Task: estimate the HSE06 hybrid DFT result for SrAsF [Cmcm, #63] (remark: doubtful: the k-mesh, or the interpolation on it, may be too coarse).
Answer: density of states within about 0.2 eV of the Fermi energy 0.152 states/eV per atom

Q: What does DFT (PBEsol) give for Ni5In2 [Cccm, #66] (+3% biaxial strain in the (001) plane)?
A: The V/N is 13.6 Å^3/atom.

Q: What does r2SCAN meta-GGA give for HfFePb2O6 [Fm-3m, #225]?
A: The ΔE_f is -2.05 eV/atom.

Task: estimate the PBEsol+D3 result for Ca4Cd2As2BiSb [Cm] (on the lattice of Ca4Mg2As2BiSb).
Answer: calculated minimum direct energy gap 0.433 eV